Simulation summary

the N_O defect in amorphous InGaZnO4 (O site with Ga–O = 1.91 Å and In–O = 2.14, 2.26, 2.33 Å before defect formation) was studied in HISS (remark: a learned potential made the glass; not checked against measurements, and a related check on crystals missed; one site in one model), where its incorporation energy of ½N2 into the O vacancy (initial charge 0, final charge -1, Fermi energy at the CBM, negative if exothermic) equals -0.87 eV and its incorporation energy of ½N2 into the O vacancy (initial charge +2, final charge -1, Fermi energy at the CBM, negative if exothermic) equals -1.23 eV.